DFT results

Formula; Space group; Method; Result; experiment
hexagonal Ti2CS; P63/mmc, #194; r2SCAN meta-GGA; "lattice constant a 3.203 Å; lattice constant c 11.222 Å"; a = 3.21, c = 11.22 Å (MAX phase)
baghdadite (Ca3ZrSi2O9); -; RPBE; "lattice constant a 7.511 Å; lattice constant b 10.423 Å; lattice constant c 10.628 Å; cell angle β 91.31 degrees"; -
CdCl2-type cobalt(II) chloride; R-3m, #166; r²SCAN0; "lattice constant a 3.572 Å; lattice constant c 17.996 Å"; a = 3.544 Å (CdCl2 type)
tetragonal zirconium germanate; I41/a, #88; r2SCAN meta-GGA; "lattice constant a 4.878 Å; lattice constant c 10.600 Å"; a = 4.866, c = 10.55 Å (X-ray diffraction)